DFT results

Crystal & Symmetry & System & Method & Remark & Result \\
\hline
Ba3BPO3 & P63/mmc & - & HISS & - & calculated electronic band gap 2.52 eV \\
ScPdSn & P63mc & - & DFT-LDA & doubtful & electronic density of states near the Fermi level (within about 0.2 eV) 0.827 states/eV per atom \\
Zn5Cu4 & I4/mmm & at 8 GPa & GGA-PBEsol & - & electronic density of states near the Fermi level (within about 0.2 eV) 0.213 states/eV per atom \\
TiOsCoGa & F-43m & - & vdW-DF3-opt2 & - & electronic density of states near the Fermi level (within about 0.2 eV) 0.259 states/eV per atom; mean Fermi speed 2.146 10⁵ m/s; G_Hill 104.5 GPa; Young's modulus E in the Hill approximation 271.8 GPa; elastic constant C11 344.5 GPa; elastic constant C12 167.3 GPa \\